1. GaBi3O6 (#146): WC electron effective mass m* 1.16 m₀
2. WTaS2Se2 (#8), 2D sheet, 2 ML: PBE+D3(BJ) cleavage energy 0.60 J/m2